{"compound": "YCu5Te", "space_group": "P4/mmm", "method": "HISS", "N(E) within ~0.2 eV of EF [states/eV per atom]": 0.367}
{"compound": "MgZrF6", "space_group": "Fm-3m, no. 225", "method": "TM", "formation enthalpy [eV atom⁻¹]": -3.7}
{"compound": "Ti4Al3", "space_group": "P6/mmm", "system": "+4.5% shear strain between [1-100] and [0001]", "method": "MACE-MPA-0 (machine-learned potential)", "minimum optical phonon frequency ω_min at the Γ point (imaginary modes negative) [1/cm]": 102.9}
{"compound": "CsIrTe2", "space_group": "R-3m, no. 166", "method": "DFT-r2SCAN", "unit-cell parameter a [angstrom]": 4.160, "c lattice constant [angstrom]": 24.82, "density [g/cm^3]": 7.771, "avg. NN distance rNN [angstrom]": 2.971, "distance from iridium to the closest atom in its first coordination shell [angstrom]": 2.713, "largest Ir–ligand distance in the first coordination shell [angstrom]": 2.713}